DFT results

| Crystal | Space group | Functional | Remark | Result |
|---|---|---|---|---|
| Cd₆Ni₂Pt | P3̄m1 | PBEsol+DMFT | - | largest lasting moment of a d shell in the paramagnet 0.094 μB; largest instantaneous moment of a d shell 0.885 μB; mass enhancement of the quasiparticles 1.262 |
| FeCo₄In₅ | P4/mmm | DFT (r2SCAN) | doubtful | volume 15 Å³ per atom |